Simulation summary

When trimethylamine adsorbed on amorphous HfO2 with 6.7 OH per nm² (1.19 nm² cell) is calculated with transition-state theory on optB88-vdW//r²SCAN+rVV10 (remark: not checked against measurements; one patch of a glass that a learned potential made), the E_a(molecular desorption, 250 °C) in the Arrhenius rate law is 1.05 eV, the log10 k_des (k_des in s⁻¹) for desorption of the intact molecule at 150 °C is 4.7, the log10 k_des (k_des in s⁻¹) for desorption of the intact molecule at 250 °C is 7.1, the log10 k_des (k_des in s⁻¹) for desorption of the intact molecule at 350 °C is 8.7 and the log10 k_des (k_des in s⁻¹) for desorption of the intact molecule at 450 °C is 9.8.
When a surface N atom (bonded to 3 Si, and to W of the adsorbate; 1.5 Å below the adsorbate-free surface's top heavy atom) beside intact adsorbed WF6 on NH2/NH-terminated a-Si3N4 (4.3 NH2 nm⁻², 4.3 NH nm⁻²) (surface concentration Γ = 0.86 nm⁻²) is calculated with r²SCAN ΔSCF on r²SCAN+rVV10 geometries (remark: its lab check passed, but had no case like this; one small patch, and a learned potential made the glass; the surface is metastable, as it has a lower form; partly dissociated, with a bond stretched by over 18%), the N 1s core ionization energy (relative to the vacuum level of the surface with no adsorbate, calibrated using one experimental peak) is 402.23 eV, the N 1s CLS relative to the substrate component is 1.21 eV, the N 1s XPS shift due to initial-state effects, measured from the substrate's own peak is 1.62 eV and the final-state (screening) contribution to the N 1s binding energy shift from the substrate line is -0.41 eV.
When interstitial C at the (011) twin boundary in MnP-type NiSi (1.51 solute atoms per nm²) is calculated with RPBE (remark: not checked against measurements), the segregation energy at the most favorable site relative to the corresponding bulk NiSi site, negative if segregating is -0.59 eV.
We ran r²SCAN on one fluorine atom captured by a single vacancy in W in Pm-3n (energetically preferred W site, 3 W in the coordination shell of F) and found that its smallest ħω of the three localized F modes in a rigid host lattice is 33 meV, its F vibrational energy ħω (middle of three modes, frozen host lattice) is 43 meV and its energy of the highest of the three local vibrational modes of F in a frozen host lattice is 47 meV.
We ran LAK + Boltzmann transport with a constant mean free path on CsCl-type LaAg in Pm-3m (cell and coordinates from the r²SCAN meta-GGA) (remark: not checked against measurements; the lattice has imaginary phonons at 295 K in one or more functionals) and found that its orbital magnetoresistance with the field perpendicular to the current (three-axis average, field × mean free path = 100 T nm) is 0.38 %, its orbital magnetoresistance with the field perpendicular to the current (three-axis average, field × mean free path = 1000 T nm) is 19 %, its orbital LMR at B × MFP = 100 T nm (mean of three axes) is 0.086 % and its orbital LMR at B × MFP = 1000 T nm (mean of three axes) is 2.5 %.
We ran RPBE//r²SCAN+rVV10 on the reaction SiMe3(NMe2) → SiMe3* + NMe2* (dissociative adsorption) on unpassivated Cu(100) surface (surface supercell of 1.01 nm²) (remark: r2SCAN+rVV10 missed its lab check on barriers; a lower path may exist) and found that its activation barrier relative to the adsorbed state is 2.05 eV, its E_TS relative to separated reactants is 2.72 eV, its activation energy for the back reaction is 1.37 eV and its max(E_j − E_i) over all states i and later states j of the reaction path is 2.72 eV.
When the aqueous conversion of [In(C2H5O7P2)(OH)(H2O)3]⁻ (octahedral, singlet, ligand bound by 2 phosphoryl O, protonated at alcohol O and phosphoryl O) to [In(C2H6O7P2)(OH)2(H2O)3]⁻ (pentagonal bipyramidal, singlet, ligand bound by 2 phosphoryl O, protonated at alcohol O and phosphoryl O ×2) (balanced by liquid water; ligand, in any protonation state: 1-hydroxyethane-1,1-diphosphonate) is calculated with PBE0-D3(BJ)/SMD//B3LYP-D4 with no outer waters (remark: not checked against measurements), the standard Gibbs free energy change at 25 °C is 39.5 kJ mol⁻¹.
We ran PBEsol on Al substituting for Cu at the (211) twin boundary in θ-CuAl2 (areal concentration: one antisite defect in every 0.74 nm²) (remark: not checked against measurements) and found that its solute binding energy at the most stable site relative to a substitutional site in bulk CuAl2, negative if bound is -0.38 eV.
We ran HSE06 on r²SCAN geometries on an In atom (neighbours O at 2.05, 2.07, 2.16 and 2.18 Å; nearest metal Ga at 3.03 Å; 2.17 Å from the defect) at an O vacancy (charge +1; the missing O was bonded to 1 In, 1 Ga and 1 Zn; nearest metals Ga at 1.7 Å, Zn at 2.1 Å, In at 2.2 Å, Zn at 2.8 Å and Zn at 3.0 Å) in amorphous InGaZnO4 (remark: a learned potential made the glass; this form is never the stable one in HSE06) and found that its s-channel spin population in the atom's projector augmented-wave sphere is 0.013 electrons, its n_p↑ − n_p↓ within the atomic PAW sphere is 0.015 electrons and its l = 2 spin population in the atom's PAW augmentation sphere is 0.008 electrons.
When a shorted capacitor of polar (Pca21) Hf0.5Zr0.5O2 (001) on W(110) and under Mo(110) (8 cation planes thick, ordered alloy, bcc W and bcc Mo strained to fit the film, abrupt single-domain model, polarization counted from cubic fluorite, polarized toward the top interface, planes counted from the interface that the polarization points away from) is calculated with r²SCAN+rVV10 (remark: not checked against measurements), the avg. cation Bader charge, cation plane no. 1 is 2.44 e, the avg. cation Bader charge, cation plane no. 2 is 2.67 e, the avg. cation Bader charge, cation plane no. 3 is 2.67 e, the avg. cation Bader charge, cation plane no. 4 is 2.67 e, the avg. cation Bader charge, cation plane no. 5 is 2.67 e and the avg. cation Bader charge, cation plane no. 6 is 2.67 e.
When zinc- and zirconium-codoped wurtzite GaN, with 25% and 25% of cation sites occupied, respectively (zero stress, one Ga24Zn12Zr12N48 special quasirandom structure (SQS)) is calculated with r²SCAN+rVV10, the volume per cation is 24.78 Å³, the lattice constant ratio (c/a) is 1.566 and the ⟨u⟩ is 0.3883.
We ran scalar-relativistic PBE0 on a single gas-phase pair of neutral Ir and Hg atoms (lowest-energy state found, with respect to the isolated atoms) (remark: not checked against measurements) and found that its interaction energy ΔE_int at 1 Å is 348.8 eV and its interaction energy ΔE_int at 1.1 Å is 221.4 eV.